| Compound | Symmetry | System | Method | Remark | Result |
|---|---|---|---|---|---|
| Al3In3P5As | P1, triclinic | - | PBE | - | reciprocal of the direction-averaged inverse hole effective mass 0.291 m_0; mixing energy relative to In6P5As and Al6P5As in the R3 structure 12.91 meV per atom |
| HfNbW2C3 | R3m, rhombohedral | - | PBE | - | length of lattice vector a 3.141 Å; c-axis length 30.32 Å; D_calc 12.98 g/cm³; mean nearest-neighbor separation 2.171 Å; shortest interatomic distance d_min 2.074 Å |
| HfSSe | C2/m, monoclinic | two-dimensional crystal, 3 ML | PET-OMat-S+D3(BJ) (machine-learned potential) | - | cleaving energy 0.42 J m⁻² |
| SnHfO4 | Cmmm, orthorhombic | (100) slab, film thickness 6.8 Å | MACE-MPA-0 (machine-learned potential) | - | surface energy σ 0.76 J m⁻² |
| niobium monophosphide (NbP) | I4_1md, tetragonal | (110) slab, film thickness 4.7 Å | revPBE | doubtful: it includes the strain energy of another functional's geometry | surface energy σ 1.83 J m⁻² |
| wurtzite mercuric sulfide | - | (11-20) slab, film thickness 10.4 Å | rSCAN | doubtful: it includes the strain energy of another functional's geometry | surface energy σ 0.17 J m⁻² |
| ordered Sn0.25Si0.75C | P3m1, trigonal | v_{C}^0 center (site 2 of 4), calculated in a cell of 32 atoms | PBEsol | - | average outward displacement of the defect's nearest neighbors -0.060 Å; maximum host-atom displacement Δr_max 0.121 Å |
| Mg4AsBr4Cl | P-6, hexagonal | - | PET-OMAD-S+D3(BJ) (machine-learned potential) | - | bulk modulus B0 34 GPa |
| Si3Ge2Sn | P3m1, trigonal | - | TPSS | doubtful: it includes the strain energy of another functional's geometry | formation enthalpy 0.10 eV/atom |
| ordered Hg0.8Zn0.2S | R3m, rhombohedral | (11-20) slab, film thickness 6.2 Å | HSE06+D4 | - | electron affinity (EA) 4.38 eV |
| BeZnCdTe3 | Cc | - | PBEsol | - | volume per atom 27.6 Å³ per atom |
| Pt2Al3 | P-3m1, trigonal | (0001) slab, film thickness 5.2 Å | PBEsol | doubtful: it includes the strain energy of another functional's geometry | surface energy σ 1.59 J m⁻² |